Computed values

We ran DFT (PBEsol) on Sc3TlB(100) surface (space group Pm-3m, cubic) and found that its γ_surf is 1.2 J m⁻².
When Hf3GeN (space group Cmcm) is calculated with r2SCAN meta-GGA, the bulk modulus B is 181 GPa.
We ran r2SCAN meta-GGA on Ti5Ga4(11-22) surface (space group P63/mcm, hexagonal) and found that its γ_surf is 1.7 J m⁻².
We ran DFT (PBEsol) on YNi2Si(101) surface (space group Pnma, orthorhombic) (NM calculation) and found that its vacuum work function is 3.0 eV.
When Ta4MoFe(111) surface (space group P4/mmm, tetragonal) is calculated with r2SCAN meta-GGA, the γ_surf is 3.0 J m⁻².
When Sr2La8Si5CO26 (space group P1, triclinic) is calculated with r2SCAN meta-GGA, the bulk modulus B is 123 GPa.
We ran r2SCAN meta-GGA on columbite cadmium metaniobate and found that its magnetization M is 0.0 Bohr magnetons per atom.
When Pr2AlTe (space group Cmcm) is calculated with HSE06 hybrid DFT (remark: 4f levels left out), the theoretical E_gap is 0.0 eV.
We ran r2SCAN meta-GGA on a dilute Ge solute in Y4C5 (space group Pbam) and found that its heat of solution of germanium on the carbon sublattice is -0.18 eV, its solution energy of Ge on the C site at saturation is 1.79 eV and its volume change per Ge atom substituting for C is 13.1 Å^3.
When a Be interstitial defect in Pd4Au3 (space group Immm, orthorhombic) is calculated with r2SCAN meta-GGA, the single-atom beryllium binding energy in the host is 0.61 eV, the lattice volume expansion due to a single beryllium interstitial is 10.7 Å^3 and the change in total magnetic moment of the cell on adding one Be atom is 0.00 μB.
When Cu48AlSn15 (space group Fmm2, orthorhombic) (temperature: 300) is calculated with PET-OMAD, anharmonic (SCPH), static frequency at 300 K, on a structure that the potential relaxed and DFT didn't, the static-limit frequency of the softest q = 0 optical phonon at 300 K from SCPH with a machine-learned force field is 49 cm-1.
When NaIn3As2Se2 (space group P-4m2, tetragonal) is calculated with HSE06 hybrid DFT, the theoretical Eg (direct) is 1.07 eV.